Computed values

vdW-DF predicts that the (10-10) surface of ScCuGe in P-62m (16.7 Å film) has a density of states within about 0.2 eV of the Fermi level of 0.244 states/eV per atom. DFT (LDA) gives the (010) surface of Fe2NiB in Pnma (9.8 Å film) a density of states within about 0.2 eV of the Fermi level of 0.832 states/eV per atom, a spin polarisation near the Fermi level of -27.89 % and a largest spin moment on one atom of 2.696 μB.